Q: What does r2SCAN+rVV10+SOC give for Pt3Pd2Zn4(0001) surface (P-3m1) (8.0 Å thin film)?
A: The vacuum work function is 5.0 eV.

Task: estimate the LDA result for TlHfS2Cl(001) surface (P2_1/m) (8.4 Å thin film).
Answer: EA 4.8 eV

Q: What does HSE06 give for a copper dopant on an indium site in monoclinic indium niobate (dopant: Cu, 25%)?
A: The computed widest DOS gap near the Fermi level E_F is 2.411 eV, the computed HOMO-LUMO energy gap ΔE_HL is 1.973 eV, the net spin magnetic moment per cell is 2 μB and the largest on-site spin moment is 1.112 μB.

Task: estimate the BEEF-vdW result for Mg3SSe2(010) surface (Immm) (10.7 Å thin film).
Answer: valence band maximum below the vacuum level 5.4 eV

Task: estimate the PBEsol result for Ti2Au3(100) surface (P4/nmm) (11.8 Å thin film).
Answer: surface energy γ 2.1 J/m²

Q: What does r2SCAN give for neutral antisite antimony on the arsenic sublattice (site 1 of 4) in Ga2Al5As4Sb3 (R3m) (vs. pure elements, 42 atoms/cell) (remark: doubtful)?
A: The ΔE_f is 0.4 eV.

Task: estimate the MS-B86bl result for Ta2NbSi2 (P4/mbm) (remark: doubtful: it includes the strain energy of another functional's geometry).
Answer: ΔE_f -0.5 eV per atom

Task: estimate the r2SCAN result for the (100) surface of LiSrBi (Pnma) (12.1 Å film) (remark: doubtful: the cells may differ in a second way, such as a distortion that only some of them made, so their differences needn't come from the stated change).
Answer: surface energy γ 0.8 J/m²